Task: estimate the DFT-HSE06 result for oxygen interstitial close to the amorphous HfO2/amorphous InGa3Zn2O8 interface (0.1 Å into the amorphous HfO2 from interface 2, bonded to 1 In + 2 O at charge +2, bonded to 2 Ga + 1 In + 1 Zn at charge -2) (remark: one site in one model; a metastable level; the defect moves or rebonds away from this site; this method missed its lab check; includes rebonding).
Answer: vertical defect level above the valence band edge of amorphous InGa3Zn2O8, charge state -1 to -2 3.39 eV, Franck-Condon shift in the final state of the -1 → -2 charge transition 1.80 eV, vertical defect level above the valence band edge of amorphous InGa3Zn2O8, charge state -2 to -1 0.31 eV, Franck-Condon shift in the final state of the -2 → -1 charge transition 1.28 eV and configuration coordinate displacement ΔQ for the -1/-2 transition 8.6 amu^½ Å

Task: estimate the DFT-HSE06 result for Mo on Al's site near the interface of amorphous Al2O3 on amorphous InGa3Zn2O8 (0.0 Å into the amorphous InGa3Zn2O8 from interface 1, at a site bonded to 5 O) (remark: one site in one model; the glass itself may hold the carrier; includes rebonding).
Answer: vertical defect level above the valence band edge of amorphous InGa3Zn2O8, charge state +2 to +1 3.63 eV, Franck-Condon shift in the final state of the +2 → +1 charge transition 1.17 eV, vertical defect level above the valence band edge of amorphous InGa3Zn2O8, charge state +1 to +2 1.15 eV, Franck-Condon shift in the final state of the +1 → +2 charge transition 1.31 eV and configuration coordinate displacement ΔQ for the +2/+1 transition 4.4 amu^½ Å